First-principles data

HSE06 on r2SCAN geometries run on amorphous In-Zn oxide (In:Zn = 2:1), In atom (bonded to 4 O; to 5 O without the defect; 2.34 Å from the defect) at an O vacancy (charge +2; the missing O was bonded to 3 In; nearest metals In at 2.3 Å, In at 2.3 Å, In at 2.4 Å, Zn at 3.1 Å and In at 3.6 Å) (remark: such values missed their lab check, which had only other elements; a learned potential made the glass) finished: QCC C_Q for In-115 = 254 MHz
HSE06 on r2SCAN geometries run on amorphous In2O3, In atom (bonded to 5 O; 2.58 Å from the defect) at interstitial H (charge -1; as a hydroxyl; nearest metals In at 2.5 Å, In at 2.6 Å, In at 2.6 Å, In at 2.7 Å and In at 3.0 Å) (remark: such values missed their lab check, which had only other elements; a learned potential made the glass; it may ionize in a larger cell; metals trap two of the electrons, and in HSE06 such forms are almost never as stable as charge +1; includes a lasting rearrangement of the glass) finished: QCC C_Q for In-115 = 199 MHz
DFT (r2SCAN) run on amorphous In-Ga-Zn-O (In:Ga:Zn = 2:1:1), In atom (neighbours O at 2.09, 2.12, 2.17 and 2.25 Å; H at 1.79 Å; nearest metal Ga at 2.90 Å; 1.79 Å from the defect) at an O vacancy holding one H (charge -1; as H on metal; the missing O was bonded to 1 In, 2 Ga and 1 Zn; nearest metals Ga at 1.6 Å, Ga at 1.6 Å, Zn at 2.1 Å, In at 2.1 Å and In at 3.7 Å) (remark: such values missed their lab check, which had only other elements; a learned potential made the glass; it may ionize in a larger cell; metals trap two of the electrons, and in HSE06 such forms are almost never as stable as charge +1) finished: QCC C_Q for In-115 = -244 MHz, electric-field-gradient (EFG) asymmetry η = 0.88
HSE06 on r2SCAN geometries run on amorphous In-Ga-Zn oxide (In:Ga:Zn = 4:2:3), In atom (with a share of the trapped electrons; neighbours O at 2.15, 2.16 and 2.20 Å; nearest metal In at 2.88 Å; 2.01 Å from the defect) at an O vacancy with one H 2.8 Å away (charge -1; as H on metal; the missing O was bonded to 3 In; the metals nearest to the vacant site are In at 1.9 Å, In at 2.0 Å, In at 2.5 Å, In at 3.1 Å and In at 3.2 Å) (remark: such values missed their lab check, which had only other elements; a learned potential made the glass; metals trap two of the electrons, and in HSE06 such forms are almost never as stable as charge +1; the sign means little, as η is near 1) finished: QCC C_Q for In-115 = -256 MHz, electric-field-gradient (EFG) asymmetry η = 0.90
HSE06 on r2SCAN geometries run on amorphous InGaO_x (In/Ga = 2/1), In atom (bonded to 6 O; to 5 O without the defect; 3.85 Å from the defect) at interstitial H (charge -1; as H on metal; nearest metals Ga at 1.6 Å, In at 2.5 Å, In at 2.8 Å, In at 3.0 Å and Ga at 3.2 Å) (remark: such values missed their lab check, which had only other elements; a learned potential made the glass; usually not the lowest form at this charge) finished: QCC C_Q for In-115 = 174 MHz
HSE06 on r2SCAN geometries run on amorphous InGaO_x (In/Ga = 1/5), In atom (bonded to 6 O; 3.92 Å from the defect) at an O vacancy (charge +2; the missing O was bonded to 3 Ga; nearest metals Ga at 2.1 Å, Ga at 2.3 Å, Ga at 2.7 Å, Ga at 2.7 Å and Ga at 3.8 Å) (remark: such values missed their lab check, which had only other elements; a learned potential made the glass) finished: QCC C_Q for In-115 = -217 MHz
r2SCAN with semicore states run on amorphous In-Ga-Zn-O (In:Ga:Zn = 10:1:1), In atom (bonded to 6 O at 2.08 to 2.33 Å), undefected host, quenched structure no. 5 (remark: such values missed their lab check, which had only other elements; a learned potential made the glass) finished: QCC C_Q for In-115 = 110 MHz
LAK on r2SCAN geometries run on amorphous In-Ga-Zn oxide (In:Ga:Zn = 4:1:1), In atom (bonded to 5 O at 2.06 to 2.20 Å), defect-free, quenched sample 6 (remark: such values missed their lab check, which had only other elements; a learned potential made the glass; the sign means little, as η is near 1) finished: QCC C_Q for In-115 = 85 MHz
LAK on r2SCAN geometries run on amorphous In-Ga-Zn-O (In:Ga:Zn = 5:1:3), In atom (bonded to 5 O and 1 H; to 6 O without the defect; 2.04 Å from the defect) at an O vacancy holding one H (charge +1; as H on metal; the missing O was bonded to 4 In; nearest metals In at 2.0 Å, In at 2.0 Å, In at 2.3 Å, In at 3.6 Å and In at 3.6 Å) (remark: such values missed their lab check, which had only other elements; a learned potential made the glass) finished: QCC C_Q for In-115 = -171 MHz
LAK on r2SCAN geometries run on amorphous In-Ga-Zn-O (In:Ga:Zn = 1:3:6), In atom (bonded to 5 O at 2.05 to 2.24 Å), undefected host, quenched structure no. 6 (remark: such values missed their lab check, which had only other elements; a learned potential made the glass) finished: QCC C_Q for In-115 = -150 MHz
LAK on r2SCAN geometries run on amorphous InGaO_x (In/Ga = 3/1), In atom (bonded to 5 O; 2.59 Å from the defect) at interstitial H (charge +1; as a hydroxyl; nearest metals In at 2.4 Å, In at 2.6 Å, Ga at 2.8 Å, In at 2.8 Å and In at 3.0 Å) (remark: such values missed their lab check, which had only other elements; a learned potential made the glass; includes a lasting rearrangement of the glass) finished: QCC C_Q for In-115 = -176 MHz
DFT (r2SCAN) run on amorphous In-Ga-Zn oxide (In:Ga:Zn = 2:1:3), In atom (neighbours O at 2.10, 2.11, 2.15, 2.27 and 2.41 Å; H at 1.90 Å; nearest metal In at 3.17 Å; 1.9 Å from the defect) at an O vacancy holding one H (charge -1; as H on metal; the missing O was bonded to 2 In and 2 Zn; nearest metals In at 2.2 Å, In at 2.3 Å, Zn at 2.4 Å, Ga at 2.9 Å and Zn at 3.0 Å) (remark: such values missed their lab check, which had only other elements; a learned potential made the glass; it may ionize in a larger cell; metals trap two of the electrons, and in HSE06 such forms are almost never as stable as charge +1; the sign means little, as η is near 1) finished: QCC C_Q for In-115 = -150 MHz, electric-field-gradient (EFG) asymmetry η = 0.93
LAK on r2SCAN geometries run on amorphous In-Ga-Zn-O (In:Ga:Zn = 2:3:1), In atom (with a share of the trapped electrons; neighbours O at 2.13, 2.15, 2.18 and 2.20 Å; nearest metal In at 2.77 Å; 2.04 Å from the defect) at an O vacancy with one H 2.6 Å away (charge -1; as H on metal; the missing O was bonded to 3 In; the metals nearest to the vacant site are In at 1.5 Å, In at 2.0 Å, In at 2.3 Å, Ga at 3.1 Å and Zn at 3.2 Å) (remark: such values missed their lab check, which had only other elements; a learned potential made the glass; metals trap two of the electrons, and in HSE06 such forms are almost never as stable as charge +1) finished: QCC C_Q for In-115 = 181 MHz, electric-field-gradient (EFG) asymmetry η = 0.36
LAK on r2SCAN geometries run on amorphous InZnO_x (In/Zn = 5/1), In atom (bonded to 5 O and 1 H; to 5 O without the defect; 2.24 Å from the defect) at an O vacancy holding one H (charge +1; as H on metal; the missing O was bonded to 3 In; nearest metals In at 2.0 Å, In at 2.0 Å, In at 2.2 Å, Zn at 3.3 Å and In at 3.6 Å) (remark: such values missed their lab check, which had only other elements; a learned potential made the glass) finished: QCC C_Q for In-115 = 371 MHz
HSE06 on r2SCAN geometries run on amorphous In-Ga-Zn oxide (In:Ga:Zn = 3:1:1), In atom (bonded to 6 O; 3.45 Å from the defect) at interstitial H (charge -1; as H on metal; nearest metals Ga at 1.8 Å, In at 1.9 Å, Zn at 3.0 Å, In at 3.4 Å and In at 3.4 Å) (remark: such values missed their lab check, which had only other elements; a learned potential made the glass; usually not the lowest form at this charge) finished: QCC C_Q for In-115 = 174 MHz
HSE06 on r2SCAN geometries run on amorphous In-Ga oxide (In:Ga = 1:1), In atom (bonded to 6 O; 3.78 Å from the defect) at interstitial H (charge +1; as a hydroxyl; nearest metals In at 2.4 Å, Ga at 2.4 Å, Ga at 2.5 Å, In at 2.6 Å and In at 3.8 Å) (remark: such values missed their lab check, which had only other elements; a learned potential made the glass) finished: QCC C_Q for In-115 = -244 MHz